Calculated properties

r²SCAN predicts that MgScAlO4 (R3m) has a crystal density of 3.54 g/cm3, an energy above the lowest-energy combination of other phases of 54 meV per atom and a cohesive energy (E_coh) of 6.33 eV atom⁻¹.
r²SCAN predicts that YTaRu2 (Fm-3m) has a crystal density of 11.36 g/cm3, an energy above the lowest-energy combination of other phases of 87 meV per atom, a cohesive energy (E_coh) of 6.54 eV atom⁻¹ and an electronic density of states at the Fermi level N(E_F) of 0.14 per eV per atom.
r²SCAN predicts that Ba2Sr3Pd (Cmcm) has a crystal density of 3.68 g/cm3, an energy above the lowest-energy combination of other phases of 40 meV per atom, a cohesive energy (E_coh) of 2.47 eV atom⁻¹ and an electronic density of states at the Fermi level N(E_F) of 0.62 per eV per atom.
r²SCAN predicts that Zr3Ge (P4_2/n) has a crystal density of 6.81 g/cm3, an energy above the lowest-energy combination of other phases of 8 meV per atom, a cohesive energy (E_coh) of 5.83 eV atom⁻¹ and an electronic density of states at the Fermi level N(E_F) of 0.99 per eV per atom.